{"compound": "Si", "system": "H_i, charge +1, D3d symmetry, atom: the defect's H, with 2 Si as neighbours", "method": "DFT-r2SCAN", "Einstein frequency along the stiffest axis (all other atoms fixed) [cm⁻¹]": 2106, "middle principal Einstein frequency of the atom with the rest of the lattice held fixed [cm⁻¹]": 302, "lowest principal Einstein frequency of the atom with the rest of the lattice held fixed [cm⁻¹]": 299}